Computed values

When La<sub>8</sub>PS<sub>3</sub>Se<sub>4</sub> [R-3m] is calculated with r²SCAN+rVV10, the interband contribution to ε<sub>2</sub> at 3 eV is 3.3 and the interband contribution to ε<sub>2</sub> at 5 eV is 6.2. When HfNa<sub>2</sub>Pb<sub>3</sub>Se<sub>6</sub> [C2/m] is calculated with r²SCAN+rVV10, the energy above hull (E<sub>hull</sub>) is 33 meV per atom, the cohesive energy is 3.94 eV per atom, the density is 6.95 g cm⁻³ and the heat of formation with spin-orbit effects included is -1.010 eV per atom. We ran DFT (r2SCAN) on F<sub>19</sub>Mg<sub>6</sub>Sr<sub>4</sub> [I23] and found that its magnitude of the Mg quadrupole coupling constant is 4.05 MHz and its highest zero-field quadrupole resonance frequency of the Mg nuclei is 1.19 MHz. We ran DFT (r2SCAN) on Al<sub>2</sub>BaMgZn<sub>4</sub> [R-3m] and found that its Ba 5p PDOS per atom integrated over occupied states is 6.0, its barium 5p band centre (filled states only, Fermi level at zero) is -13.79 eV, its Zn 3d PDOS per atom integrated over occupied states is 10, its zinc 3d band centre (filled states only, Fermi level at zero) is -7.72 eV, its Al 3p PDOS per atom integrated over occupied states is 3.5 and its aluminum 3p band centre (filled states only, Fermi level at zero) is -3.07 eV. When Cl<sub>5</sub>O<sub>6</sub>Si<sub>2</sub>Sm<sub>3</sub> [C2/m] is calculated with DFT (r2SCAN), the average QTAIM charge of Sm is 2.24 e, the average QTAIM charge of Si is 3.34 e, the average QTAIM charge of O is -1.61 e and the average QTAIM charge of Cl is -0.75 e. When Al<sub>6</sub>B<sub>4</sub>Cu<sub>2</sub>O<sub>17</sub> [Cm] is calculated with DFT (r2SCAN), the K/μ is 1.69, the longitudinal acoustic velocity is 8.71 km/s, the transverse speed of sound is 5.01 km/s, the mean sound speed is 5.56 km/s, the Debye temperature is 746 K and the lower limit of lattice thermal conductivity is 2.1 W/mK. We ran DFT (r2SCAN) on Ba3Rh(BO3)3 [R-3] and found that its mean Ba Bader volume is 22.9 Å^3, its mean Rh Bader volume is 12.3 Å^3, its mean B Bader volume is 1.5 Å^3 and its mean O Bader volume is 14.0 Å^3. When Pd2TiGe [I4/mmm] is calculated with DFT (r2SCAN), the volume-normalized absorption cross section of a small nanosphere in water (400–700 nm) is 11 μm²/μm³ and the volume-normalized absorption cross section of a small nanosphere in water (700–1350 nm) is 3.8 μm²/μm³. When Ba<sub>2</sub>Cu<sub>2</sub>Zn<sub>15</sub> [R-3m] is calculated with DFT (r2SCAN), the real relative permittivity (n² − k²) at 633 nm is -13 and the imaginary dielectric function ε<sub>2</sub>(633 nm) is 25. When MgPd3P [P21/c] is calculated with DFT (r2SCAN), the average QTAIM charge of Mg is 1.62 e, the average QTAIM charge of Pd is -0.45 e and the average QTAIM charge of P is -0.25 e. When Ag<sub>5</sub>Ba<sub>2</sub>Pd<sub>5</sub> [Pmmm] is calculated with DFT (r2SCAN), the worst-axis ρ<sub>0λ</sub> is 32.0 ×10⁻¹⁶ Ω m². When NiTeO4 [P21/c] is calculated with hybrid DFT (HSE06), the calculated minimum direct band gap is 2.69 eV and the calculated electronic band gap E<sub>g</sub> with SOC included is 2.68 eV. When V3GeC [Cmcm] is calculated with DFT (r2SCAN), the V 3d PDOS per atom integrated over occupied states is 3.9, the vanadium 3d band centre (filled states only, Fermi level at zero) is -2.39 eV, the Ge 4s PDOS per atom integrated over occupied states is 1.4, the germanium 4s band centre (filled states only, Fermi level at zero) is -9.81 eV, the Ge 4p PDOS per atom integrated over occupied states is 3.1 and the germanium 4p band centre (filled states only, Fermi level at zero) is -3.87 eV. When Ag<sub>4</sub>Ba<sub>3</sub>Mg<sub>2</sub> [C2/m] is calculated with DFT (r2SCAN), the Ba 5p PDOS per atom integrated over occupied states is 6.0, the barium 5p band centre (filled states only, Fermi level at zero) is -14.29 eV, the Ag 4d PDOS per atom integrated over occupied states is 9.9 and the silver 4d band centre (filled states only, Fermi level at zero) is -5.01 eV. We ran r²SCAN+U on FO<sub>5</sub>V<sub>3</sub> [Pc] and found that its net magnetic moment μ is 0.4 μB/atom. When AsHLa<sub>2</sub>O [I-4m2] is calculated with r²SCAN shifted to the HSE06 gap, the ordinary index n<sub>o</sub> at 589 nm (E ⊥ c) is 3.39 and the n<sub>c</sub>(589 nm) is 3.43.